Computed values

* intermetallic PtAg in R-3m, constrained to the PtPd lattice: DFT-HSE06 computed band gap 0.0 eV
* AlB7N8 in P3m1, (0001) biaxial strain, ε = -1%: mBJ computed band gap 4.4 eV
* ordered MgS0.2Se0.2Te0.6 in R3m, ε = +1.6% along [0001], all other strain components zero: GW (G₀W₀@PBEsol) computed band gap 2.7 eV
* half-Heusler IrNbGe in F-43m: PBE0+SOC computed band gap 1.9 eV
* RbCdYBr6 in P312: DFT-HSE06 computed band gap 4.6 eV
* copper indium iron sulfide (Cu3InFe2S6) in C2: DFT-HSE06 (remark: not the ground state; doubtful) computed band gap 0.4 eV
* BeCd2SSe2 in P3m1: DFT-HSE06 computed band gap 2.0 eV
* ordered Mg0.75Zn0.25O in P-43m, under 8 GPa pressure: EV93 computed band gap 3.5 eV